DFT results

Ga5In2Sb7 (No. 8)
functional: PET-OMat-S (machine-learned potential)
bulk modulus: 40 GPa

AuMgY2, (110) slab, thickness ~8 Å, Pd replacing the outermost Au atoms
functional: PBEsol
work function: 3.40 eV

IrRhCoAl3 (P4mm), (110) surface, 6.2 Å film
functional: r2SCAN+rVV10
D(E) averaged from about 0.2 eV below to about 0.2 eV above E_F: 0.441 states/eV per atom
electron spin polarization in an energy window around E_F: -9.84 %
largest atomic spin magnetic moment: 1.143 μ_B

BaBi2Mn2 (No. 139), (1 0 1) face, 8.6 Å thin film
functional: PBEsol+DMFT
remark: not the ground state
largest screened d-shell local moment in the paramagnetic phase: 3.785 μ_B
largest equal-time local magnetic moment of any d shell: 3.874 μ_B

chalcopyrite CuGaSe2 (No. 122)
functional: HSE06
single-crystal elastic constant C44: 42.68 GPa
Poisson's ratio (Voigt–Reuss–Hill average): 0.295
longitudinal sound velocity v_l (polycrystalline): 4.423 km s⁻¹
isotropic aggregate V_S: 2.386 km s⁻¹
Debye temperature from elastic constants: 282.4 K
lab value: Debye temperature = 275 K (chalcopyrite)

MnN2Ni (No. 122), point defect Al_Ni, substitution level 1/8
functional: HSE06
remark: doubtful: the cells may differ in a second way, such as a distortion that only some of them made, so their differences needn't come from the stated change
substitution energy E_sub: -3.49 eV

AgInP2Se6 (No. 163)
functional: mBEEF
remark: doubtful: it includes the strain energy of another functional's geometry
formation energy per atom: -0.24 eV atom⁻¹

4Hb-Se2Ta, point defect Ti_Ta (site 2 of 2), substitution level 1/12
functional: r2SCAN+D3(BJ)
remark: doubtful
total spin moment per cell: 4.575 μ_B

As4Ga8PSb3 (No. 160), neutral point defect P_Sb (site 1 of 3), supercell of 48 atoms
functional: HISS
calculated maximum gap around the Fermi energy: 0.357 eV
calculated ε(lowest unoccupied) − ε(highest occupied): 0.357 eV

Mg2IrAl3 (P63/mmc)
functional: PBEsol
remark: without LO-TO splitting
maximum zone-center phonon frequency (no LO-TO splitting): 493 1/cm

La2MgSn8 (No. 65)
functional: HSE12s
D(E) averaged from about 0.4 eV below to about 0.4 eV above E_F: 0.449 states/eV per atom

Mg3Cd3S4Te2 (Pm)
functional: revTPSS
calculated maximum gap around the Fermi energy: 1.125 eV
calculated ε(lowest unoccupied) − ε(highest occupied): 1.125 eV